DFT results

SH-decorated Si dangling bond with three Si back-bonds near the Al2O3/Si(001) interface, interface 1 (Al2O3 on the upper Si(001) face), 0.9 Å into the Si | r2SCAN (remark: one site in one model; the site was built around H, so may be tight; a lower structure may be missing; the passivant also bonds to other atoms; not checked against measurements) | passivation reaction energy (negative if exothermic) exchanging atoms with orthorhombic S8 and H2 molecules (Fermi level at mid-gap of Si): -0.33 eV | ΔE_pass (from H2S, 1/2 H2 released, EF at Si midgap, negative if exothermic): -0.05 eV
near-interface Ga dangling bond (3 × N back bonds) with SH added, SiO2 on polar Al0.25Ga0.75N faces, 0.6 Å inside Al0.25Ga0.75N from interface 1, where its (0001) metal face meets SiO2 | HSE06 (remark: one site in one model; the site was built around H, so may be tight; a lower structure may be missing; the passivant also bonds to other atoms; a nearby site is lower; a lower state of another sort isn't counted; its depth differs with its charge; not checked against measurements) | passivation reaction energy (negative if exothermic) exchanging atoms with orthorhombic S8 and H2 molecules (Fermi level at mid-gap of Al0.25Ga0.75N): 0.01 eV | defect passivation reaction energy from H2S evolving 1/2 H2, exothermic negative, EF at midgap of Al0.25Ga0.75N: 0.44 eV
Si dangling bond (backed by one Ge, one O and one Si) with added SH near the interface of HfO2/SiO2 on Si0.5Ge0.5(001) strained to Si, 0.6 Å beneath interface 1 in Si0.5Ge0.5, upper (001) Si0.5Ge0.5–SiO2 interface | r2SCAN (remark: one site in one model; the site was built around H, so may be tight; a lower structure may be missing; not checked against measurements) | passivation reaction energy (negative if exothermic) exchanging atoms with orthorhombic S8 and H2 molecules (Fermi level at mid-gap of Si0.5Ge0.5): -1.46 eV | defect passivation reaction energy from H2S evolving 1/2 H2, exothermic negative, EF at midgap of Si0.5Ge0.5: -1.18 eV